Calculated properties

At the B1WC level, Rb<sub>4</sub>SbAsSn<sub>2</sub>H<sub>2</sub> (space group Pm, #6) (remark: doubtful: it includes the strain energy of another functional's geometry) shows an energy of mixing ΔE<sub>mix</sub> (reference states: Rb<sub>2</sub>SbSnH and Rb<sub>2</sub>AsSnH, both in space group P21/m) of 5.780 meV/atom.